Calculated properties

rhombohedral Sc-Ir-Co-Ni compound Sc4IrCoNi2 (11-20) surface [R-3m], d_slab = 4.4 Å by HSE (remark: doubtful: it includes the strain energy of another functional's geometry) => surface formation energy 1.53 J m-2
trigonal Hf-Pd-Ga compound HfPd3Ga2 [P-3m1], Li-for-Pd substitution (next to 7 Ga, 1 Hf and 6 Pd), substitution level 1/18 by r²SCAN => density of states N(E) averaged over approximately E_F ± 0.4 eV 0.417 states/eV per atom
HfZrCu6 [Pmm2], Fe substituting for Cu (site 3 of 4), 1 in 24 by r²SCAN => density of states N(E) averaged over approximately E_F ± 0.4 eV 0.489 states/eV per atom
monoclinic titanium vanadium antimonide (Ti10VSb5) [C2], neutral vanadium on the Sb site (next to 10 Ti), supercell size: 32 atoms by optB88-vdW => density of states N(E) averaged over approximately E_F ± 0.4 eV 1.087 states/eV per atom
rhombohedral palladium telluride (Pd3Te8) [R-3], neutral Pd monovacancy, 33-atom supercell, Pd-rich conditions by rev-vdW-DF2 (remark: doubtful: it includes the strain energy of another functional's geometry) => formation energy 1.17 eV
triclinic hafnium tantalum carbide (Hf5Ta2C7) [P-1] by r²SCAN => lattice parameter a 3.236 Å, lattice constant b 5.618 Å, lattice parameter c 9.724 Å
In3AlO6 [P-6m2], neutral O vacancy (next to 4 In), 30-atom cell by HSE => calculated widest gap in the density of states around E_F 2.529 eV, calculated E_LUMO − E_HOMO 2.529 eV
orthorhombic francium chromium selenide (Fr2CrSe2) [Ibam] by mBEEF => density of states N(E) averaged over approximately E_F ± 0.4 eV 0.365 states/eV per atom, DOS spin polarization near E_F 100 %, largest single-site spin moment (m_max) 3.797 μB
rhombohedral vanadium manganese cobalt silicide (V2Mn3CoSi2) [R3m] by r2SCAN+rVV10 (remark: doubtful: it includes the strain energy of another functional's geometry) => formation energy -0.49 eV/atom
tetragonal Ti-In compound Ti2In5 [P4/mbm], Tl-for-In substitution (site 1 of 2), substitution level 1/20 by PET-OMat-S (machine-learned potential) => energy of substitution 0.47 eV
tetragonal manganese aluminum silicide (MnAlSi) [I4mm] by r²SCAN => modulus of rigidity (Hill average) 153.7 GPa, polycrystalline Young's modulus (Hill) 362.4 GPa, C11 342.9 GPa, C12 110.2 GPa, C13 120.0 GPa
Mg2La3Au3Sn [Amm2], (010) surface, 6.5 Å film by GGA-PBEsol => surface formation energy 1.16 J m-2
monoclinic rubidium calcium tin selenide (Rb2CaSn2Se4) [C2/m] by r²SCAN => formation energy -1.22 eV/atom
Pt-In compound Pt5In, film with its surfaces parallel to the (010) planes, ≈12 Å thick, Pt → Ni substitution at the outermost Pt sites by r²SCAN => magnetic moment 0.30 μB/atom
beryllium nitride (Be3N2), film with its surfaces parallel to the (10-10) planes, ≈7-Å-thick layer by GGA-PBEsol => E_vac − E_VBM 5.10 eV
monoclinic yttrium copper phosphide (YCu3P2) [C2/m] by GGA-PBEsol => lowest q = 0 optical phonon frequency ν_opt (minus sign if imaginary) 69.65 cm⁻¹
orthorhombic iron cobalt nickel boride (FeCo4Ni3B4) [Amm2], Mn-for-Co substitution (next to 4 B, 2 Co and 9 Ni), substitution level 1/12 by HSE => density of states N(E) averaged over approximately E_F ± 0.4 eV 0.216 states/eV per atom, DOS spin polarization near E_F -13.64 %, net μ_spin per cell 30.51 μB, largest single-site spin moment (m_max) 3.593 μB
rhombohedral vanadium selenide (VSe2) [R3m], two-dimensional (2D) nanosheet, N = 2 layers by r2SCAN+D3(BJ) => magnetic moment 0.33 μB/atom
MgBeSe2 [Cm], neutral Se vacancy (next to 1 Be), 48-atom cell, from the pure elements by PET-OMat-S (machine-learned potential) => formation energy 3.65 eV
hexagonal Zr5Ge3O [P6_3/mcm], neutral O monovacancy, 36-atom simulation cell, with respect to the elemental phases by r2SCAN+D3(BJ)-ATM => formation energy 5.36 eV
AlPSiS, neutral Si vacancy in a sheet, 48-atom cell, from the pure elements by GAM (remark: doubtful: it includes the strain energy of another functional's geometry) => formation energy 2.20 eV
trigonal Sc-Cu-Sn compound ScCu8Sn3 [P3m1] by r²SCAN => density of states N(E) averaged over approximately E_F ± 0.4 eV 0.348 states/eV per atom
tetragonal Ca-Zn-Al compound CaZn2Al2 [P4/nmm], Sn-for-Zn substitution (5-fold site), 25% Sn substitution by DFT-LDA => density of states N(E) averaged over approximately E_F ± 0.4 eV 0.287 states/eV per atom
orthorhombic La-Ru-Au compound La5Ru2Au [Fmmm], Ni-for-Ru substitution, substitution level 1/8 by r2SCAN+rVV10 => density of states N(E) averaged over approximately E_F ± 0.4 eV 0.921 states/eV per atom